First-principles data

BaCu3Pd4O12 [Im-3, No. 204] / r²SCAN+U / states at the Fermi level: 0.18 per eV per atom
KPbInBr6 [P-31c, No. 163] / r²SCAN+rVV10 / quadrupole coupling size (Br): 160 MHz / highest NQR line (Br): 89.3 MHz
Ca3AgGa2 [Cmmm, No. 65] / r²SCAN / unscreened plasma energy of free electrons: 5.66 eV / least unscreened plasma energy over polarisations: 5.49 eV / lowest plasmon: 11.24 eV / plasmonic quality −ε1/ε2 at 633 nm: 0.84 / sunlight absorbed by an opaque piece: 31 % / daylight through a 10 nm film: 44 %
BaAu2InS4 [I222] / r²SCAN+rVV10 / mean Bader basin volume (Ba): 25.6 Å³ / mean Bader basin volume (Au): 23.3 Å³ / mean Bader basin volume (In): 17.4 Å³ / mean Bader basin volume (S): 25.8 Å³